Simulation summary

Cu (space group No. 225), ordered alloy formed by replacing 1 out of every 16 Cu atoms with Se, charge-neutral Cu15Se supercell (Im-3m) under uniaxial tensile stress along [110] / r2SCAN / d(Cu–Cu) (most elongated Cu–Cu bond, tensile strain ε = 8.2%) 2.862 Å / d(Cu–Cu) (most elongated Cu–Cu bond, tensile strain ε = 8.8%) 2.878 Å / d(Cu–Cu) (most elongated Cu–Cu bond, tensile strain ε = 9.4%) 2.895 Å / d(Cu–Cu) (most elongated Cu–Cu bond, tensile strain ε = 10%) 2.912 Å